Calculated properties

According to r2SCAN, trigonal Li2BaSrSb2 (space group P-3m1, No. 164) has a density of 4.44 g/cm³, an energy above competing phases of 2 meV/atom and a cohesive energy of 3.15 eV/atom.